Computed values

MS-B86bl gives a Li substitutional on Zn (Li_{Zn}) (site 2 of 5) in Zn10YCa (space group Pmmm, no. 47) (sublattice concentration 1/20) a density of states N(E) averaged over approximately E_F ± 0.4 eV of 0.319 states/eV per atom.

PET-MAD-S 1.6 (machine-learned potential) predicts that Pb2Li2S3 (space group C2/m, no. 12) has a Debye temperature from elastic constants of 215.5 K.

HSE06 gives Ga4InAs2Sb3(100) (space group I-4m2, no. 119) (t_film = 8.5 Å) an ionization potential of 4.84 eV.

r2SCAN predicts that ZnCu2Au (space group Pmm2, no. 25) has an E_form of -0.10 eV atom⁻¹.

PBEsol gives Zn2AuMg3(110) (space group P4/mmm, no. 123) (t_film = 4.7 Å) (remark: doubtful: the cells may differ in a second way, such as a distortion that only some of them made, so their differences needn't come from the stated change) a surface formation energy of 0.84 J/m2.

vdW-DF3-opt2 gives CuRbTe3(001) (space group C2/c, no. 15) (t_film = 7.7 Å) an ionization potential of 4.80 eV.

OFR2 gives Cd12Be3As2Se13 (space group I-4, no. 82) (well-separated dopants) (remark: doubtful: the moment doesn't fit the electron count, so bands are partly filled on this k-mesh) a net spin magnetic moment per cell of 1.796 Bohr magnetons and a maximum spin magnetic moment on a single atom of 0.188 Bohr magnetons.

PBEsol gives a Te substitutional on Br (Te_{Br}) in HfCs2BrI5 (space group I4mm, no. 107) (sublattice concentration 1/4) a net spin magnetic moment per cell of 1 Bohr magnetons and a maximum spin magnetic moment on a single atom of 0.378 Bohr magnetons.

In the lab, undoped ZnGeN2 (orthorhombic, Pna21) shows a band gap of 3.3 eV. SCAN+rVV10 predicts that a B substitutional on Ge (B_{Ge}) in β-NaFeO2-type ZnGeN2 (sublattice concentration 1/8) has a calculated width of the largest electronic gap close to E_F of 2.338 eV and a calculated energy gap between occupied and unoccupied states of 0.000 eV.

HSE06 gives CoSiGe (space group P4/nmm, no. 129) a calculated VBM–CBM gap of 0.00 eV.

PBEsol gives Si substituting for Sb in La2YSb2 (space group P4/mbm) (1 in 16) a density of states N(E) averaged over approximately E_F ± 0.4 eV of 0.884 states/eV per atom.

r2SCAN+D3(BJ)-ATM predicts that AlBAs2(100) (space group P-4m2, no. 115) (t_film = 16.4 Å) has an electron affinity (EA) of 4.49 eV.

r2SCAN gives an O substitutional on N (O_{N}) (next to 2 Hf and 4 Ti) in Ti3HfC2N2 (space group Pmmm, no. 47) (12.5% O doping) a unit cell dimension a of 3.109 Å, a lattice constant b of 4.329 Å, a lattice constant c of 6.229 Å, a mean dopant–neighbour distance over the 6 closest atoms of 2.295 Å and an atomic volume change ΔΩ/Ω_0 of 0.276 %.

r2SCAN gives neutral C on the Ge site (C_{Ge}) (site 3 of 3) in ordered Si3.5Ge2.5C (space group C2, no. 5) (relative to the pure elements, supercell of 56 atoms) a formation energy E_f of 1.66 eV.

r2SCAN+D3(BJ)-ATM gives a Se substitutional on S (Se_{S}) in 1T-NbS2 (5.56% Se doping) a density of states N(E) averaged over approximately E_F ± 0.4 eV of 0.477 states/eV per atom.

LDA predicts that InScSr(100) (space group P4/nmm, no. 129) (t_film = 9.8 Å) (remark: doubtful: it includes the strain energy of another functional's geometry) has a surface formation energy of 1.01 J/m2.

mBEEF gives Pt2HfMgSbAs (space group Fdd2, no. 43) (remark: doubtful: it includes the strain energy of another functional's geometry) an E_form of -0.99 eV atom⁻¹.

r2SCAN gives a neutral missing Zn atom (v_{Zn}) (next to 5 Ni, 8 Zn and 1 Zr) in Zn7Ni5Zr (space group C2, no. 5) (relative to the pure elements, supercell of 26 atoms) a formation energy E_f of 1.54 eV.

r2SCAN gives neutral Ag on the Mg site (Ag_{Mg}) in ZnAg3Sc2Mg2 (space group P-4m2, no. 115) (relative to the pure elements, supercell of 32 atoms) a formation energy E_f of 0.50 eV.

PBEsol predicts that neutral Al on the Ru site (Al_{Ru}) (8-fold site) in Al5FeRu4 (space group P4/mmm, no. 123) (40 atoms per supercell) has a spin polarisation of the electronic states near the Fermi level of -20.99 % and a maximum spin magnetic moment on a single atom of 1.953 Bohr magnetons.

PBEsol predicts that KFr3Br2Cl2 (space group Cmmm, no. 65) has an E_form of -1.86 eV atom⁻¹.

PBEsol predicts that Rh2SrSiAs (space group I4mm, no. 107) (remark: without LO-TO splitting) has a highest phonon wavenumber at q = 0 (without LO–TO splitting) of 340 cm⁻¹.

r2SCAN predicts that a Bi substitutional on Ga (Bi_{Ga}) in D03 GaFe3 (sublattice concentration 1/8) has a unit cell dimension a of 5.844 Å, a mean dopant–neighbour distance over the 8 closest atoms of 2.643 Å and an atomic volume change ΔΩ/Ω_0 of 2.595 %.

SCAN gives a Sr substitutional on Ca (Sr_{Ca}) in a sheet of CaHI (12.5% Sr doping) an ionization potential of 6.83 eV.